Simulation summary

PBEsol gives ordered Rb0.25K0.5Na0.25Br in P2/m a frequency of the lowest Γ-point optical mode (negative values denote imaginary frequencies) of 38.09 cm^-1, a one-third of the trace of the high-frequency dielectric tensor of 2.684 and an orientationally averaged refractive index in the long-wavelength limit of 1.638.
PET-OMat-S (machine-learned potential) gives CdInBiTe in R3m a bulk modulus B of 31 GPa.